Simulation summary

Within RPBE on rescaled r2SCAN geometries, a free-standing 0.81 nm diameter [010] nanowire of Ni2Si (dinickel silicide) (Pnma) (18 atoms per repeat, as Ni12Si6, 300 K, current along the wire) (remark: not checked against measurements; partly reconstructed from the ideal cut) is found to have a Sharvin conductance of 4.31 G₀, a Sharvin conductance per unit area of 0.619 ×10¹⁵ S/m², a specific ballistic conductance (G/A) divided by its bulk value of 0.960 and a conductivity relative to bulk at the same constant relaxation time of 0.840.
Within PBEsol + non-self-consistent spin-orbit coupling on rescaled r2SCAN geometries, a free-standing 0.62 nm diameter [0001] nanowire of Al3Pt2 (P-3m1) (10 atoms per repeat, as Al6Pt4, 300 K, current along the wire) (remark: not checked against measurements; gapped, so only thermal carriers conduct and the value is very unsure) is found to have a Sharvin conductance of 0.0832 G₀, a Sharvin conductance per unit area of 0.0211 ×10¹⁵ S/m², a specific ballistic conductance (G/A) divided by its bulk value of 0.0692 and a conductivity relative to bulk at the same constant relaxation time of 0.0269.
A free-standing 1.35 nm diameter [010] nanowire of PtSi (Pnma) (34 atoms per repeat, as Pt17Si17, 300 K, current along the wire) was studied in PBEsol + non-self-consistent spin-orbit coupling on rescaled r2SCAN geometries (remark: not checked against measurements), where its G_ball (ΔEF = -0.2 eV) equals 8.28 G₀, its G_ball (ΔEF = -0.1 eV) equals 8.68 G₀, its G_ball (ΔEF = +0.1 eV) equals 7.48 G₀ and its G_ball (ΔEF = +0.2 eV) equals 7.44 G₀.
A free-standing 1.09 nm diameter [0001] nanowire of Al3Cu2 (P-3m1) (32 atoms per repeat, as Al19Cu13, 300 K, current along the wire) was studied in r²SCAN (remark: not checked against measurements), where its G_ball (ΔEF = -0.2 eV) equals 6.89 G₀, its G_ball (ΔEF = -0.1 eV) equals 6.76 G₀, its G_ball (ΔEF = +0.1 eV) equals 5.12 G₀ and its G_ball (ΔEF = +0.2 eV) equals 7.46 G₀.
Within r²SCAN, a free-standing 1.16 nm diameter [2-1-10] nanowire of Ti (P63/mmc) (18 atoms per repeat, 300 K, current along the wire) (remark: not checked against measurements; partly reconstructed from the ideal cut; a lower magnetic state may have been missed; magnetic here, unlike the bulk, perhaps spuriously) is found to have a G_ball (ΔEF = -0.2 eV) of 9.35 G₀, a G_ball (ΔEF = -0.1 eV) of 9.74 G₀, a G_ball (ΔEF = +0.1 eV) of 8.00 G₀ and a G_ball (ΔEF = +0.2 eV) of 8.70 G₀.
Within r²SCAN, a free-standing 2.05 nm diameter [100] nanowire of TaP (tantalum phosphide) (I4_1md) (70 atoms per repeat, as Ta35P35, 300 K, current along the wire) (remark: not checked against measurements; partly reconstructed from the ideal cut; magnetic here, unlike the bulk, perhaps spuriously; another spin state competes; the k-mesh may miscount a channel) is found to have a Sharvin conductance of 7.23 G₀, a Sharvin conductance per unit area of 0.169 ×10¹⁵ S/m², a specific ballistic conductance (G/A) divided by its bulk value of 3.31, a conductivity relative to bulk at the same constant relaxation time of 1.10 and a majority-spin fraction of the ballistic conductance of 51 %.
A free-standing 0.77 nm diameter [100] nanowire of Pt2Si (I4/mmm) (12 atoms per repeat, as Pt8Si4, 300 K, current along the wire) was studied in PBEsol + non-self-consistent spin-orbit coupling on rescaled r2SCAN geometries (remark: not checked against measurements; very sensitive to the Fermi level), where its G_ball (ΔEF = -0.2 eV) equals 2.51 G₀, its G_ball (ΔEF = -0.1 eV) equals 2.53 G₀, its G_ball (ΔEF = +0.1 eV) equals 1.14 G₀ and its G_ball (ΔEF = +0.2 eV) equals 1.14 G₀.
Within PBEsol + non-self-consistent spin-orbit coupling on rescaled r2SCAN geometries, a free-standing 0.82 nm diameter [10-10] nanowire of TaSi2 (P6222) (30 atoms per repeat, as Ta10Si20, 300 K, current along the wire) (remark: not checked against measurements) is found to have a G_ball (ΔEF = -0.2 eV) of 2.98 G₀, a G_ball (ΔEF = -0.1 eV) of 3.11 G₀, a G_ball (ΔEF = +0.1 eV) of 2.62 G₀ and a G_ball (ΔEF = +0.2 eV) of 3.05 G₀.